Computed values

Calculations on Zr6Ag5 (I4/mmm) with r²SCAN yield a magnetic moment of 0.00 μB/atom.
With PBE, we obtain for cubic F6 Na1 Rb2 Y1 (Fm-3m) a magnetic moment of 0.00 μB/atom.
With r²SCAN, we obtain for monoclinic I2 Mg1 O8 (C2/c) a magnetic moment of 0.00 μB/atom.
With r²SCAN, we obtain for RbBaI3 (Pnma) a magnetic moment of 0.00 μB/atom.
With r²SCAN+rVV10, we obtain for monoclinic Hf2 Te1 (C2/m) a magnetic moment of 0.00 μB/atom.
Calculations on hexagonal Ba1 Cu1 Sb1 (P6_3/mmc) with r²SCAN yield a magnetic moment of 0.00 μB/atom.
With r²SCAN, we obtain for monoclinic Li3 Nb1 O4 (P2_1/m) a magnetic moment of 0.00 μB/atom.
Calculations on tetragonal Mg1 Ru2 Sb1 (I4/mmm) with r²SCAN yield a magnetic moment of 0.00 μB/atom.
With r²SCAN+U+rVV10, we obtain for tetragonal Cl2 Co1 (P4_2/nmc) a magnetic moment of 0.00 μB/atom.
With r²SCAN, we obtain for hexagonal Ni2 Sb1 Zr1 (P6_3/mmc) a magnetic moment of 0.00 μB/atom.
With HSEsol, we obtain for KAgSe (P4/nmm) a magnetic moment of 0.00 μB/atom.
With r²SCAN+rVV10, we obtain for NaLa6FeI12 (R-3) a magnetic moment of 0.00 μB/atom.
With r²SCAN+rVV10, we obtain for Na3Ni10O20 (Pmma) (remark: the magnetic order is undecided) a magnetic moment of 0.00 μB/atom.
Calculations on hexagonal Bi1 Ca1 Na1 (P-62m) with r²SCAN+rVV10 yield a magnetic moment of 0.00 μB/atom.
With PBE, we obtain for rhombohedral Al1 N2 Sc1 (R-3m) a magnetic moment of 0.00 μB/atom.
With r²SCAN+rVV10, we obtain for tetragonal As1 Cu1 Li1 (P4/nmm) a magnetic moment of 0.00 μB/atom.